RhCuAl2 (space group Cmme)
functional: DFT (r2SCAN)
D(E_F): 0.081 per eV per atom